Calculated properties

Within SevenNet-0 (machine-learned potential), CoPtAl₂ [P4/mmm, #123] is found to have a stiffness matrix element C44 of 61.25 GPa, a Hill-averaged Poisson ratio of 0.401, a longitudinal sound speed in the polycrystalline material of 4.710 km/s, a transverse sound velocity v_t of the polycrystalline aggregate of 1.912 km/s and an elastic-constant Debye temperature T_D of 273.3 K.